Computed values

Calculations on a V_{S}× center in MgPbSSe (P2/m, monoclinic) (32 atoms per supercell, pure elements as reference) with vdW-DF-C09 (remark: doubtful: it includes the strain energy of another functional's geometry) yield a formation enthalpy of 3.05 eV.

With LDA, we obtain for a V_{Nb}× center (next to 8 Ge and 2 Si) in Ti2Nb2Ge7Si (C2, monoclinic) (24 atoms per supercell, pure elements as reference) (remark: doubtful: it includes the strain energy of another functional's geometry) a formation enthalpy of 2.84 eV.

With SG4, we obtain for a Sn_{i}× center in ZrTaSn2S8 (P2/m, monoclinic) (24 atoms per supercell, pure elements as reference) (remark: doubtful: it includes the strain energy of another functional's geometry) a formation enthalpy of 0.72 eV.

With GAM, we obtain for a neutral H interstitial in TiCu3S4 (P-43m) (32-atom cell, from the pure elements) (remark: doubtful: it includes the strain energy of another functional's geometry) a formation enthalpy of 0.02 eV.

With r2SCAN+SOC, we obtain for an Y_{Sn}× center (site 2 of 2) in Y8InSn5 (I-4, tetragonal) (28 atoms per supercell, pure elements as reference) (remark: doubtful: it includes the strain energy of another functional's geometry) a formation enthalpy of 3.69 eV.

With PET-OMat-S (machine-learned potential), we obtain for a neutral Pt vacancy (site 3 of 5) in NbMnPt14 (P4/mmm) (32-atom cell, from the pure elements) a formation enthalpy of 1.61 eV.

With MS-B86bl, we obtain for a neutral vanadium antisite on the Ta site (site 1 of 3) in Ta3V4Sn (P4/mmm, tetragonal) (32 atoms per supercell, pure elements as reference) (remark: doubtful: it includes the strain energy of another functional's geometry) a formation enthalpy of 0.15 eV.

Calculations on a Te_{Zn}× center (site 4 of 6) in Zn6S3Se2Te (P3m1, trigonal) (36 atoms per supercell, pure elements as reference) with PBEsol yield a formation enthalpy of 3.43 eV.

With MS-PBEl, we obtain for a Hf_{Ti}× center in MgHfTi2O7 (C2, monoclinic) (33 atoms per supercell, pure elements as reference) (remark: doubtful: it includes the strain energy of another functional's geometry) a formation enthalpy of -0.63 eV.

Calculations on a V_{Ge}× center (next to 2 Ge, 2 Mo and 4 Pt) in MoPt2Ge3 (Pmc2_1, orthorhombic) (24 atoms per supercell, pure elements as reference) with PBEsol yield a formation enthalpy of 2.82 eV.

With r2SCAN, we obtain for a V_{Ga}× center (next to 5 Ga) in BaPdGa6 (P4/mmm, tetragonal) (32 atoms per supercell, pure elements as reference) a formation enthalpy of 1.46 eV.

With MS-B86bl, we obtain for a V_{C}× center (site 3 of 7) in Ti2Nb3Ta2C7 (Cm, monoclinic) (42 atoms per supercell, pure elements as reference) (remark: doubtful: it includes the strain energy of another functional's geometry) a formation enthalpy of 0.25 eV.

With r2SCAN, we obtain for a neutral As vacancy in Rb2GeAs2 (Ibam) (30-atom cell, from the pure elements) a formation enthalpy of 1.78 eV.

Calculations on an Au_{Cu}× center (site 1 of 5) in AuCu5Sn3Bi3 (P3m1, trigonal) (36 atoms per supercell, pure elements as reference) with HSE06 (remark: doubtful: it includes the strain energy of another functional's geometry) yield a formation enthalpy of -0.20 eV.

With MACE-MPA-0+D3(BJ) (machine-learned potential), we obtain for an Ag_{K}× center in CsKAgSb (P2_1/m, monoclinic) (32 atoms per supercell, pure elements as reference) a formation enthalpy of 1.59 eV.

Calculations on a Vac_{Ti}× center (site 4 of 4) in ZrTi4VN6 (P1, triclinic) (36 atoms per supercell, pure elements as reference) with SevenNet-l3i5 (machine-learned potential) yield a formation enthalpy of 3.29 eV.